Calculated properties

reaction MoH2(EtCp)2* → MoH(EtCp)2* + H* on Mo(110) precovered with 1.7 (EtCp) per nm², supercell area of 1.75 nm² by harmonic transition-state theory on RPBE//rev-vdW-DF2 (remark: may be too fast, as any rise to the separated fragments isn't counted) → log10(sr) at 300 °C, with sr the reactive sticking coefficient without blocking by the layer -2.2
amorphous mixed oxide of indium, gallium and zinc in the atomic proportions 1:4:1, O atom (bonded to 3 Ga; 3.08 Å from the defect) at an O vacancy (charge 0; the missing O was bonded to 3 Ga; nearest metals Ga at 1.5 Å, Ga at 1.7 Å, Ga at 2.5 Å, Ga at 3.3 Å and Ga at 3.5 Å) by r²SCAN (remark: such values missed their lab check; a learned potential made the glass) → C_Q(¹⁷O) 4.20 MHz, asymmetry ηQ of the quadrupole coupling tensor 0.56
gas-phase reaction WCp2H2 → WCpH2 + Cp by a collision-limit estimate on r2SCAN-D4//PBE0-D3(BJ) (remark: not checked against measurements; a ground state's spin is unsure) → log10 of the upper-bound first-order rate constant (s⁻¹) in the high-pressure limit at 200 °C -32.8, log10 of the upper-bound first-order rate constant (s⁻¹) in the high-pressure limit at 300 °C -23.0, log10 of the upper-bound first-order rate constant (s⁻¹) in the high-pressure limit at 400 °C -16.1
SiClOCH₃* dissociation into CH₃O* + SiCl* on the silicon-terminated (210) surface of HfSi (b < c < a setting) by RPBE//rev-vdW-DF2 → ETS − EIS, with the adsorbed reactant as initial state 0.28 eV
Ge (Fd3̄m, #227), ordered alloy with zinc at a site fraction x = 1/16 on the germanium sublattice, Ge₁₅Zn (F4̄3m), uncharged cell, stretched in the [111] direction with all other strains free to relax by r²SCAN → lateral strain in the [11̄0] direction at 15% elongation -2.2 %, lateral strain in the [11̄0] direction at 17.5% elongation -2.4 %, lateral strain in the [11̄0] direction at 20% elongation -2.7 %, lateral strain in the [11̄0] direction at 22.5% elongation -3.0 %
a-InGaO (In:Ga = 2:1), Ga atom (bonded to 4 O; 3.19 Å from the defect) at interstitial H (charge -1; as H on metal; nearest metals In at 1.8 Å, In at 2.0 Å, In at 2.1 Å, Ga at 3.2 Å and In at 3.5 Å) by r²SCAN (remark: not checked against measurements; a learned potential made the glass; usually not the lowest form at this charge; without the cell's charged background, about 0.2 eV higher per unit of positive charge; with the core hole its sign may differ) → initial-state ΔBE(Ga 1s) vs. the Ga mean in the defect-free film -0.31 eV, initial-state Ga 1s core-level shift (CLS) from the same atom's binding energy in the pristine structure 0.04 eV
3C-CSi, Pᵢ center, charge state +1 by HSE06 (remark: from a small supercell, whose images affect the defect strongly) → dNN(P–C) 1.80 angstrom, spring constant for stretching between phosphorus and the closest carbon atom 10.1 eV/Å², P–Si distance to the 2 nearest Si neighbors 2.12 angstrom, spring constant along the P–Si axis for each of the 2 nearest Si atoms 16.4 eV/Å², separation between phosphorus and its 3rd closest neighbouring silicon atom 2.26 angstrom, P–Si stretching force constant for the 3rd nearest Si atom 7.8 eV/Å²
zinc-assisted abstraction RuCl₂(CO)₃* + Zn* → RuCl(CO)₃* + ZnCl* on Ru(0001) precovered with 15.7 Zn per nm², supercell area of 1.59 nm² by rev-vdW-DF2 (remark: this method missed its lab check on clean surfaces' barriers; it may split as it lands) → transition-state energy relative to the separately adsorbed reactants 0.03 eV